Calculated properties

β-Ga2O3 (space group C2/m), K on Ga's site, charge -1, spin 1/2, on the Ga site with 6 O at a mean 2.00 Å, about C1 symmetry, nucleus: Ga with 6 O at 1.95 to 2.08 Å, 2.08 Å from the atom with the most spin by hybrid DFT (HSE06) (remark: this charge is never the stable one) -> ⁶⁹Ga quadrupole coupling constant -19.1 MHz, EFG asymmetry (Vxx − Vyy)/Vzz 0.86, N↑ − N↓ in the atom's Voronoi cell -0.005 electrons, site-projected net spin of s character (PAW sphere) -0.002 electrons, p-projected spin magnetization within the atom's PAW sphere -0.005 electrons
surface reaction CH3OH(a) → CH3O(a) + H(a) on the Si termination of HfSi(210) (unit cell axes b < c < a) by RPBE//rev-vdW-DF2 -> ETS − EIS, with the adsorbed reactant as initial state 0.57 eV, Ea,app (from the gas-phase reactant) -0.04 eV
ferroelectric o-phase (Pca21) Hf0.5Zr0.5O2 (001) layer between two grounded W (110) contacts, 8 cation planes thick, ordered alloy, bcc W strained to fit the film, abrupt single-domain model, polarization counted from cubic fluorite, with Mo in place of all the outermost cations and 1 O added for each outermost cation at its top interface by LDA on r²SCAN+rVV10 geometries (remark: not checked against measurements; an energy is sensitive to spin) -> Eup − E_down per unit area -1.16 J/m2
Zn at an W site in a-Ni55W45, mean value over the sites sampled by PBEsol on r²SCAN geometries (remark: not checked against measurements; a learned potential made the glass; only 1 site gave a value; sites were chosen for an easy hop of the host's atom) -> impurity–vacancy binding energy with a neighboring V_W (positive values mean attraction) -0.04 eV, energy barrier for hopping into an adjacent W vacancy 0.13 eV
Al(C2H5)3 adsorbed on Al/Ni-terminated NiAl(110) precovered with 2.1 PF3 per nm², 0.94 nm² cell by rev-vdW-DF2 (remark: this method missed its lab check on clean surfaces) -> Ead (negative = bound) -1.11 eV, change in adsorption energy relative to the clean surface (positive = weaker binding) 0.09 eV
zinc-blende InP, indium interstitial, total magnetic moment 0 μB for q = +3 and 1 μB for q = +2 by HSE06 + one-dimensional multiphonon theory (remark: other routes probably dominate; such values missed their lab check badly, and real capture can be far faster) -> σn(T = 300 K) for direct multiphonon capture of an electron at a defect of charge +3 4.4e-20 cm², σn(T = 150 K) for direct multiphonon capture of an electron at a defect of charge +3 3.1e-21 cm², σn(T = 450 K) for direct multiphonon capture of an electron at a defect of charge +3 4.1e-19 cm², Cn (300 K, direct multiphonon capture, defect charge q = +3 before capture) 1.8e-12 cm³/s, activation energy of the electron capture cross-section near 300 K, charge state +3 0.13 eV
Mg interstitial in a-Nb2O5, total charge +2, EF halfway between the band edges, sample mean over cells with the metal at each cell's lowest-energy site by r²SCAN+rVV10 on r²SCAN geometries (remark: not checked against measurements; a learned potential made the glass; the glass settled further in some cells) -> solution energy with respect to elemental bulk Mg -5.66 eV, E_sol vs. isolated Mg atom -7.47 eV
single Mg adatom at a close-packed step of Nb(110) by transition-state theory on r²SCAN+rVV10 with PBEsol's prefactor (remark: this method missed its lab check on barriers; the program warned about an electronic state; the slab's magnetism may be an artefact) -> adatom jump rate per path on the terrace at 25 °C 6.4e+10 s⁻¹
amorphous Hf2Si2O5N2, reaction Si-O + H2 → Si-H + H-O of one molecule with one Si-O bond, at one 1.61 Å bond picked for a low transition state, with the attacked Si bonded to 3 O and 1 N, and the leaving O to 1 Si and 1 Hf at an angle of 97° to the bond by PBE0-D3(BJ) on r²SCAN+rVV10 geometries (remark: a learned potential made the glass) -> theoretical Eg(Γ) before the molecule arrives 5.32 eV, theoretical zone-center band gap of the supercell with the intact molecule next to the reaction site 5.24 eV
reaction Rh(acac)(cod)* → Rh(cyclo[CH2CH2CHCHCH2CHCHCH])(acac)* + H* on Rh(111) precovered with 15.9 Zn per nm², 1.57 nm² cell, acac: acetylacetonate, cod: 1,5-cyclooctadiene by harmonic transition-state theory on rev-vdW-DF2 (remark: this method missed its lab check on clean surfaces' barriers; may be too fast, as any rise to the separated fragments isn't counted) -> log10 of the forward rate coefficient in s⁻¹ at 200 °C -1.4, log10 of the forward rate coefficient in s⁻¹ at 300 °C 1.2, log10 of the forward rate coefficient in s⁻¹ at 400 °C 3.1, base-10 logarithm of the reactive sticking coefficient at 300 °C -9.9
first intermediate in the aqueous cleavage of the Si-C bond of Si(OH)2F-CH2SiH3 (a cluster model of SiC or SiCO) by two HF, 3 further explicit waters, etchant at 1 mol/L, its parts already together, associative path; at this point: adduct by B3LYP-D4/C-PCM -> Si-C bond distance (bond to the leaving group) 1.869 Å
amorphous In-Ga-Zn oxide (In:Ga:Zn = 2:3:1), In atom (neighbours O at 2.13, 2.18, 2.22, 2.25 and 2.41 Å; H at 1.90 Å; nearest metal Zn at 3.20 Å; 1.9 Å from the defect) at interstitial H (charge -1; as H on metal; nearest metals In at 1.9 Å, In at 2.0 Å, Ga at 3.0 Å, Ga at 3.2 Å and In at 3.4 Å) by LAK ΔSCF on r²SCAN geometries (remark: not checked against measurements; a learned potential made the glass; the structure isn't a minimum in HSE06; usually not the lowest form at this charge; without the cell's charged background, about 0.2 eV higher per unit of positive charge) -> In 3d BE shift vs. mean In BE of the defect-free film 0.06 eV
a P vacancy near the interface of HfO2 on In-terminated InP(001), 2.0 Å into the InP from interface 2, the lower cation-terminated (001) face of InP against HfO2, at a site bonded to 4 In by TASK (remark: one site in one model; shallow levels aren't counted; the defect moves or rebonds away from this site; includes a wider rearrangement of the stack) -> lowest-energy charge state with the Fermi level at the InP valence band edge 3 e, equilibrium charge state with EF at the conduction band edge of InP -3 e
one Sr atom on free-standing monolayer 1H-WS2 with two neighbouring empty S columns by r²SCAN+rVV10 (remark: this method missed its lab check) -> depth of the deepest binding site below the free-atom energy (positive if bound) 4.19 eV, ETS − E_free atom for penetration through the sheet 0.84 eV, energy relative to bulk Sr at its deepest site -2.21 eV, transition-state energy for passing through the sheet, relative to bulk Sr 2.82 eV, most favorable site energy, adatom on the perfect sheet as reference -2.94 eV, ΔETS for passing through the sheet (ref. adatom on pristine sheet) 2.10 eV
elementary step SiHF* → SiH* + F* at the Co/Si-terminated (110) surface of CoSi2 by r²SCAN+rVV10//rev-vdW-DF2 (remark: not checked against measurements) -> ΔEr (each adsorbed species calculated separately) -0.39 eV
hexagonal Ru (space group P63/mmc), tin atoms randomly occupying ruthenium lattice sites, 12.0 defects per 100 lattice sites, static lattice, directionally averaged by LDA + Kubo-Greenwood on PBEsol geometries -> residual electrical resistivity 84.6 uOhm cm, specific residual resistivity of the defects ρ0/c 7.1 μΩ cm per % of sites
aqueous [Ge(C2O4)2(OH)(H2O)]⁻, octahedral, singlet, ligand bound by 4 carboxyl O; ligand, in any protonation state: oxalate by ωB97M-V/SMD//B3LYP-D4 with 12 explicit outer waters -> total IAO charge on the outer water molecules -0.09 e
reaction [RuBr(H2O)5]²⁺(aq) + Br⁻(aq) ⇌ [RuBr2(H2O)4]⁺(aq) + H2O by ωB97M-V/SMD//B3LYP-D4 with 12 explicit outer waters (remark: this method missed its lab check; the method's mean absolute error on like measurements is 2.5 log units) -> log K for binding at 25 °C 0.3, standard Gibbs free energy of reaction at 25 °C -1.5 kJ mol⁻¹
a-InGaZnO4 with 6.9 surface OH sites per nm², band of the O-H stretch of hydrogen-bonded OH bonded to Si (one mode per cell) at the reacting site after the step O-Si(SiCl3)Cl2* + H2O → O-Si(SiCl3)Cl(OH)* + HCl (earlier: Si2Cl6 binds at O-H and loses Cl as HCl; SiCl3 = trichlorosilyl), A_cell = 1.2 nm² by r²SCAN+rVV10 (remark: not checked against measurements; one small patch, and a learned potential made the glass; the product may have lower forms) -> IR band intensity per simulation cell (electric field along the surface normal) 190 km/mol
Os monomer on bare AlN(10-10) by transition-state theory on HSE06//r²SCAN+rVV10 with r²SCAN+rVV10's prefactor (remark: the same calculation in r2SCAN+rVV10 missed its lab check on barriers; assumes that the spin changes freely along the path; functionals disagree on its spin; the prefactor is assumed, and may be tenfold off) -> single-path hopping rate in the most favorable direction at 25 °C 3.4e+06 s⁻¹, single-path hopping rate in the most favorable direction at 100 °C 6.3e+07 s⁻¹, single-path hopping rate in the most favorable direction at 250 °C 1.8e+09 s⁻¹, single-path hopping rate in the most favorable direction at 400 °C 1.1e+10 s⁻¹
amorphous In-Zn oxide (In:Zn = 1:2), O atom (bonded to 1 In and 3 Zn; to 5 Zn without the defect; 3.77 Å from the defect) at interstitial H (charge -1; as a hydroxyl; nearest metals Zn at 2.5 Å, Zn at 2.5 Å, In at 2.7 Å, In at 2.9 Å and Zn at 3.0 Å) by LAK on r²SCAN geometries (remark: such values missed their lab check; a learned potential made the glass; it may ionize in a larger cell; metals trap two of the electrons, and in HSE06 such forms are almost never as stable as charge +1; includes a lasting rearrangement of the glass) -> nuclear quadrupole coupling constant C_Q of ¹⁷O 2.01 MHz
4H-SiC (space group P63mc), complex formed by a vanadium atom occupying a silicon lattice site and an arsenic atom occupying a silicon lattice site, at the h site of Si and the k site of Si, spin moment 1 μB in charge state +1 and 2 μB in charge state 0 by DD-r²SCAN (remark: such values missed their lab check) -> energy released on relaxing charge state +1 from the equilibrium geometry of charge state 0 to its own 0.38 eV, Huang–Rhys factor S for relaxation in charge state +1 from the geometry of charge state 0 4.5, accepting-mode phonon energy ħΩ for charge state +1, along the +1/0 configuration coordinate 77 meV, energy released on relaxing charge state 0 from the equilibrium geometry of charge state +1 to its own 0.38 eV, Huang–Rhys factor S for relaxation in charge state 0 from the geometry of charge state +1 4.5, accepting-mode phonon energy ħΩ for charge state 0, along the +1/0 configuration coordinate 75 meV
gaseous Si(CH3)2(OCH3)2 by ωB97X-D3(BJ) -> electric dipole moment 0.35 D
hydroxyl-bearing (111) face of Y2O3 (bixbyite structure) with 3.1 OH per nm² in bridging sites, band of the rock of CH3 bonded to Si (mixed with the antisymmetric Si-C stretch of CH3 bonded to Si; the 2nd highest in wavenumber of 3 such; 2 modes per cell) at the reacting site after the step O-H* + SiMe3(NMe2) → O-SiMe3* + HNMe2, A_cell = 1.9 nm² by DFT-PBEsol (remark: such values missed their lab check in r2SCAN+rVV10; the product may have lower forms) -> intensity-weighted centroid of the harmonic frequencies 718 1/cm
clean (110) surface of tungsten, C atom (bonded to 3 H and Pt, and to W of the surface) of intact adsorbed Pt(MeCp)Me3, adsorbate coverage of 0.88 per nm² by PBEsol ΔSCF on r²SCAN+rVV10 geometries (remark: not checked against measurements; partly dissociated, with a bond stretched by over 18%; at best metastable, as a reacted form is lower) -> C 1s binding energy plus the adsorbate-free surface's work function, minus the 1s binding energy of C bonded to 3 H and Pt in gas-phase Pt(MeCp)Me3 -0.79 eV
bare TiN(100), reaction Ti(OiPr)4 → Ti(OiPr)3* + OiPr* (dissociative adsorption), 1.16 nm² cell by rev-vdW-DF2//r²SCAN+rVV10 (remark: not checked against measurements) -> energy of adsorption before reaction, with negative values for bound states -3.79 eV
gaseous SiCl2(OMe), name: dichloro(methoxo)silicon by G0W0@ωB97X-D3(BJ)//ωB97X-D3(BJ) (remark: not checked against measurements) -> binding energy of occupied level 1 counted down from the HOMO, degenerate levels counted once 8.9 eV, binding energy of occupied level 2 counted down from the HOMO, degenerate levels counted once 11.8 eV, binding energy of occupied level 3 counted down from the HOMO, degenerate levels counted once 11.9 eV, binding energy of occupied level 4 counted down from the HOMO, degenerate levels counted once 12.0 eV, binding energy of occupied level 5 counted down from the HOMO, degenerate levels counted once 12.2 eV, binding energy of occupied level 6 counted down from the HOMO, degenerate levels counted once 12.6 eV
fluorinated wurtzite ZnO(10-10) (F coverage 11.9 nm⁻²), N atom (bonded to 2 H and C, and to Zn of the surface; donating an H bond to F) of intact adsorbed aniline, adsorbate coverage of 0.75 per nm² by r²SCAN ΔSCF on r²SCAN+rVV10 geometries (remark: its lab check passed, but had no case like this; the surface is metastable, as it has a lower form; a bond of the surface opens) -> EB(N 1s) (adsorbate-free surface E_vac = 0, calibrated to one experimental line) 407.13 eV
Zn on Al's site near the interface of amorphous Al2O3 on amorphous InGaZnO4, 0.4 Å into the amorphous Al2O3 from interface 2, at a site bonded to 4 O, Fermi level at the VBM of amorphous InGaZnO4, against hcp Zn and fcc Al by HISS (remark: one site in one model; a hybrid's energy for a metal is a doubtful reference; not checked against measurements) -> E_form(q = +1) 4.56 eV, E_form(q = -1) 7.90 eV
the reaction CHCF2* → CCF2* + H* on Ir(100) by r²SCAN+rVV10//rev-vdW-DF2 (remark: the same calculation in rev-vdW-DF2 missed its lab check; the saddle has no imaginary mode on a rigid slab) -> ETS − EIS, with the adsorbed reactant as initial state 0.73 eV
hydroxylated m-ZrO2(-111) slab with 4.5 bridge-bonded OH per nm² of surface, surface O atom (bonded to Zr, and to Zr of the adsorbate; 0.6 Å above the adsorbate-free surface's top heavy atom) beside the adsorbed product of the step O-H* + O-Zr(NMe2)3* → (O)2Zr(NMe2)2* + HNMe2 (earlier: Zr(NMe2)4 binds at O-H and loses NMe2 as HNMe2), adsorbate coverage of 0.75 per nm² by PBEsol ΔSCF on r²SCAN+rVV10 geometries (remark: its lab check passed, but had no case like this; the product may have lower forms) -> EB(O 1s) (adsorbate-free surface E_vac = 0, calibrated to one experimental line) 533.81 eV, O 1s relative binding energy (substrate line set to zero) -1.02 eV
Al substituting for Si near the interface of SiO2 on Si3N4, layer: amorphous SiO2, distance from interface 2: 1.1 Å, bonded atoms: 1 N + 3 O by hybrid DFT (HSE06) (remark: one site in one model; this method missed its lab check) -> isotropic part of the 14N hyperfine tensor at the atom with the largest spin, charge state 0 22.8 MHz